First-principles data

- RuH2(PF3)4/CH3CH(CH3)OH thermal ALD process for Ru on Ru(0001), doses: 10 Pa for 2 s then 100 Pa for 10 s, with 5 s purges: a mean-field microkinetic model on RPBE//rev-vdW-DF2 (worse than guessing on published processes) (remark: this model missed its lab check; no growth of Ru; that may be false, as this functional puts deposition too far uphill) net Ru growth per cycle (100 °C) 0.00 atoms/nm², net Ru growth per cycle (200 °C) 0.00 atoms/nm², net Ru growth per cycle (300 °C) 0.00 atoms/nm², net Ru growth per cycle (400 °C) 0.00 atoms/nm²